DFT results

Calculations on Sn4Si3C (space group P3m1, trigonal) with PET-OMAD-S (machine-learned potential) yield a C44 of 25.08 GPa, a Poisson's ratio (Hill) of 0.297, a Vickers hardness (empirical model) of 4.740 GPa, a polycrystalline P-wave velocity of 4.689 km s⁻¹, a vt (polycrystal) of 2.520 km s⁻¹ and a θD from elastic constants of 290.5 K.
With GGA-PBEsol, we obtain for KAlGe (space group P-6m2) (remark: doubtful: the gap is so narrow that the bands may be inverted) a direction-averaged hole mass mh (harmonic mean) of 0.432 m₀.
With HSE, we obtain for ordered ZnSe0.25Te0.75 (space group P3m1, trigonal) a lowest Γ-point phonon frequency excluding acoustic modes (imaginary reported as negative) of 35.67 cm-1.
With Stillinger-Weber (force field), we obtain for CdHgZn4S2Te4 (space group C222, orthorhombic) a vt (polycrystal) of 1.975 km s⁻¹ and a θD from elastic constants of 220.3 K.
With r2SCAN-L, we obtain for MgAlB4 (space group P6/mmm, hexagonal) (2/2 superlattice) an atomic volume of 8.9 Å^3/atom.
Calculations on GeSiC (space group P3m1, trigonal) (ε_[0001] = -1%, uniaxial) with GGA-PBEsol yield a lowest Γ-point phonon frequency excluding acoustic modes (imaginary reported as negative) of 80.55 cm-1.
Calculations on ZnSnP2 (space group P-4m2, tetragonal) (pressure: 4 GPa) with GGA-PBEsol (remark: without LO-TO splitting) yield a highest-frequency Γ mode without LO–TO splitting of 351 cm-1.
Calculations on TiNbRu2 (space group C2/m, monoclinic) with r²SCAN yield an atomic volume of 15.1 Å^3/atom.
Calculations on Ag2AuCu5 (space group Cmmm) with EAM (force field) (remark: doubtful: it relaxed to a cell whose proportions differ from the given one's by over 8%) yield a vt (polycrystal) of 1.562 km s⁻¹ and a θD from elastic constants of 218.1 K.
With LDA, we obtain for BaPbHf2O6 (space group Imm2, orthorhombic) an enthalpy of formation of -3.27 eV/atom.
Calculations on Cs2AcLaSe4 (space group P2/m) with PET-MAD-S 1.6 (machine-learned potential) yield an enthalpy of formation of -2.09 eV/atom.
Calculations on ordered Hg0.75Zn0.25S0.25Te0.75 (space group R3m, rhombohedral) with GGA-PBEsol (remark: without LO-TO splitting) yield a highest-frequency Γ mode without LO–TO splitting of 270 cm-1.